According to r2SCAN+rVV10, a wurtzite Al0.67Sc0.33N(0001) film sandwiched between two Mo(110) electrodes under short-circuit boundary conditions (8 cation planes thick, ordered alloy with zigzag chains of the rarer cation, at +2% biaxial strain, bcc Mo strained to fit the film, abrupt single-domain model, at the interface that the polarization points toward) (remark: not checked against measurements; the electrode is strained by up to 5.7%) has an area-normalised count of contacts from film nitrogen to electrode molybdenum of 1.2 per nm², a minimum N(film)–Mo(electrode) interatomic distance d_min of 2.59 angstrom, an average N(film)–Mo(electrode) bond length of 2.59 angstrom, an area-normalised count of contacts from film aluminum to electrode molybdenum of 18.5 per nm², a minimum Al(film)–Mo(electrode) interatomic distance d_min of 2.73 angstrom and an average Al(film)–Mo(electrode) bond length of 2.96 angstrom.